Simulation summary

AlNbO4 (space group I-4m2) was studied in LAK, where its ΔEf equals -3.0 eV atom⁻¹.

Within PET-OMAD-S (machine-learned potential), Mo3As2P (space group R32) is found to have a ΔEf of -0.4 eV atom⁻¹.

Within DFT (LDA), NiZr3O (space group Cmcm) (remark: doubtful: it includes the strain energy of another functional's geometry) is found to have a ΔEf of -1.5 eV atom⁻¹.

Ca2SrZr2O7 (space group I4/mmm) was studied in MACE-MPA-0 (machine-learned potential), where its ΔEf equals -3.3 eV atom⁻¹.

Within hybrid DFT (HSE06), InPd2Sr (space group R-3m) is found to have a ΔEf of -0.8 eV atom⁻¹.

Within r2SCAN+D3(BJ)-ATM, CdMgSeTe (space group I212121) is found to have a ΔEf of -0.9 eV atom⁻¹.

Within WC, Sn2Ti3Zr3Si (space group P-62m) is found to have a ΔEf of -0.7 eV atom⁻¹.

Within DFT (LDA), Ga6Ca4O13 (space group I-43m) (remark: doubtful: it includes the strain energy of another functional's geometry) is found to have a ΔEf of -2.6 eV atom⁻¹.